Simulation summary

β-Si3N4 [P63/m], Os_{Si} defect, μ_tot(q = -5) = 1 μB, μ_tot(q = -6) = 0 μB; DD-r2SCAN (remark: an unsure charge correction); (5-/6-) transition level above the valence band: 6.04 eV; (5-/6-) transition level below the conduction band: 0.91 eV
2H-MoS2 [P63/mmc], Sc on Mo's site; G0W0 from r2SCAN + r2SCAN+rVV10 relaxation energies (remark: less sure for a partly filled d or f shell; a charge may not be stable; an unsure finite-size correction; a doubtful quasiparticle; not converged with the cell's size; not checked against measurements); (2-/3-) triple acceptor level above the valence band: 1.53 eV